First-principles data

* O vacancy near the interface between monoclinic HfO2(001) and amorphous SiO2, HfO2 on top, at a depth of 0.6 Å in amorphous SiO2 from interface 2, with 1 Hf and 1 Si nearest neighbors: HISS (remark: one site in one model; shallow levels aren't counted) most stable charge state for E_F at the valence band maximum of monoclinic HfO2 2 e, lowest-energy charge state with E_F at the CBM of monoclinic HfO2 -1 e